CaZn2WN4 [Pmn21] | r2SCAN meta-GGA | rms displacement of W along the a axis at 298 K: 0.058 angstrom | √⟨u_b²⟩ of W at 298 K: 0.064 angstrom | √⟨u_c²⟩ of W at 298 K: 0.065 angstrom | rms displacement of N along the a axis at 298 K: 0.079 angstrom | √⟨u_b²⟩ of N at 298 K: 0.086 angstrom | √⟨u_c²⟩ of N at 298 K: 0.087 angstrom
BeGaAlSe4 [I-4] | r2SCAN meta-GGA | √⟨u_c²⟩ of Be at 298 K: 0.101 angstrom | root mean square atomic displacement (Be, ⊥ c, 298 K): 0.108 angstrom | √⟨u_c²⟩ of Ga at 298 K: 0.096 angstrom | root mean square atomic displacement (Ga, ⊥ c, 298 K): 0.092 angstrom | √⟨u_c²⟩ of Al at 298 K: 0.096 angstrom | root mean square atomic displacement (Al, ⊥ c, 298 K): 0.091 angstrom
Li8 Nb1 O6 [No. 2] | r2SCAN meta-GGA | rms displacement of Li along the a axis at 298 K: 0.111 angstrom | √⟨u_b²⟩ of Li at 298 K: 0.114 angstrom | √⟨u_c²⟩ of Li at 298 K: 0.107 angstrom | rms displacement of Nb along the a axis at 298 K: 0.064 angstrom | √⟨u_b²⟩ of Nb at 298 K: 0.060 angstrom | √⟨u_c²⟩ of Nb at 298 K: 0.060 angstrom
Ag1 Mo3 O14 P2 [No. 11] | r²SCAN+U | rms displacement of Ag along the a axis at 298 K: 0.141 angstrom | √⟨u_b²⟩ of Ag at 298 K: 0.154 angstrom | √⟨u_c²⟩ of Ag at 298 K: 0.137 angstrom | rms displacement of Mo along the a axis at 298 K: 0.083 angstrom | √⟨u_b²⟩ of Mo at 298 K: 0.081 angstrom | √⟨u_c²⟩ of Mo at 298 K: 0.078 angstrom
kutnohorite CaMn(CO3)2 | r²SCAN+U | √⟨u_c²⟩ of Ca at 298 K: 0.090 angstrom | root mean square atomic displacement (Ca, ⊥ c, 298 K): 0.094 angstrom | √⟨u_c²⟩ of Mn at 298 K: 0.093 angstrom | root mean square atomic displacement (Mn, ⊥ c, 298 K): 0.087 angstrom | √⟨u_c²⟩ of C at 298 K: 0.092 angstrom | root mean square atomic displacement (C, ⊥ c, 298 K): 0.083 angstrom
Cl1 H2 O2 Tb1 [No. 11] | r²SCAN+rVV10 | rms displacement of H along the a axis at 298 K: 0.169 angstrom | √⟨u_b²⟩ of H at 298 K: 0.185 angstrom | √⟨u_c²⟩ of H at 298 K: 0.133 angstrom | rms displacement of Cl along the a axis at 298 K: 0.118 angstrom | √⟨u_b²⟩ of Cl at 298 K: 0.097 angstrom | √⟨u_c²⟩ of Cl at 298 K: 0.096 angstrom
Ag1 Fe2 Ga1 Te4 [No. 121] | r²SCAN+rVV10 | √⟨u_c²⟩ of Ag at 298 K: 0.164 angstrom | root mean square atomic displacement (Ag, ⊥ c, 298 K): 0.156 angstrom | √⟨u_c²⟩ of Fe at 298 K: 0.127 angstrom | root mean square atomic displacement (Fe, ⊥ c, 298 K): 0.130 angstrom | √⟨u_c²⟩ of Ga at 298 K: 0.122 angstrom | root mean square atomic displacement (Ga, ⊥ c, 298 K): 0.126 angstrom
chenite (Pb4Cu(SO4)2(OH)6) | r2SCAN meta-GGA | rms displacement of H along the a axis at 298 K: 0.164 angstrom | √⟨u_b²⟩ of H at 298 K: 0.186 angstrom | √⟨u_c²⟩ of H at 298 K: 0.180 angstrom | rms displacement of S along the a axis at 298 K: 0.124 angstrom | √⟨u_b²⟩ of S at 298 K: 0.104 angstrom | √⟨u_c²⟩ of S at 298 K: 0.101 angstrom
Ag1 Bi1 P2 Se6 [No. 148] | r²SCAN+rVV10 | √⟨u_c²⟩ of Se at 298 K: 0.200 angstrom | root mean square atomic displacement (Se, ⊥ c, 298 K): 0.141 angstrom
As2 O7 Sr1 Zn1 [No. 14] | r2SCAN meta-GGA | rms displacement of As along the a axis at 298 K: 0.074 angstrom | √⟨u_b²⟩ of As at 298 K: 0.079 angstrom | √⟨u_c²⟩ of As at 298 K: 0.077 angstrom | rms displacement of O along the a axis at 298 K: 0.101 angstrom | √⟨u_b²⟩ of O at 298 K: 0.102 angstrom | √⟨u_c²⟩ of O at 298 K: 0.100 angstrom
Ba2 Mg1 S5 Zr1 [No. 36] | r²SCAN+rVV10 | rms displacement of Ba along the a axis at 298 K: 0.090 angstrom | √⟨u_b²⟩ of Ba at 298 K: 0.106 angstrom | √⟨u_c²⟩ of Ba at 298 K: 0.116 angstrom | rms displacement of Mg along the a axis at 298 K: 0.099 angstrom | √⟨u_b²⟩ of Mg at 298 K: 0.130 angstrom | √⟨u_c²⟩ of Mg at 298 K: 0.114 angstrom
LaHfSbO6 [P312] | r2SCAN meta-GGA | √⟨u_c²⟩ of La at 298 K: 0.068 angstrom | root mean square atomic displacement (La, ⊥ c, 298 K): 0.086 angstrom | √⟨u_c²⟩ of Hf at 298 K: 0.084 angstrom | root mean square atomic displacement (Hf, ⊥ c, 298 K): 0.062 angstrom | √⟨u_c²⟩ of Sb at 298 K: 0.073 angstrom | root mean square atomic displacement (Sb, ⊥ c, 298 K): 0.059 angstrom
Mg2BN2Cl [Pbca] | r2SCAN meta-GGA | rms displacement of N along the a axis at 298 K: 0.094 angstrom | √⟨u_b²⟩ of N at 298 K: 0.085 angstrom | √⟨u_c²⟩ of N at 298 K: 0.087 angstrom | rms displacement of Cl along the a axis at 298 K: 0.121 angstrom | √⟨u_b²⟩ of Cl at 298 K: 0.110 angstrom | √⟨u_c²⟩ of Cl at 298 K: 0.110 angstrom
K2 S6 Sc2 Sn1 [No. 12] | r²SCAN+rVV10 | rms displacement of Sn along the a axis at 298 K: 0.086 angstrom | √⟨u_b²⟩ of Sn at 298 K: 0.084 angstrom | √⟨u_c²⟩ of Sn at 298 K: 0.106 angstrom | rms displacement of S along the a axis at 298 K: 0.094 angstrom | √⟨u_b²⟩ of S at 298 K: 0.094 angstrom | √⟨u_c²⟩ of S at 298 K: 0.102 angstrom
Cr1 Si1 Zr1 [No. 62] | r2SCAN meta-GGA | rms displacement of Si along the a axis at 298 K: 0.066 angstrom | √⟨u_b²⟩ of Si at 298 K: 0.067 angstrom | √⟨u_c²⟩ of Si at 298 K: 0.077 angstrom
Cr3 K1 Se3 [No. 176] | r2SCAN meta-GGA | √⟨u_c²⟩ of K at 298 K: 0.178 angstrom | root mean square atomic displacement (K, ⊥ c, 298 K): 0.154 angstrom | √⟨u_c²⟩ of Cr at 298 K: 0.091 angstrom | root mean square atomic displacement (Cr, ⊥ c, 298 K): 0.112 angstrom | √⟨u_c²⟩ of Se at 298 K: 0.097 angstrom | root mean square atomic displacement (Se, ⊥ c, 298 K): 0.115 angstrom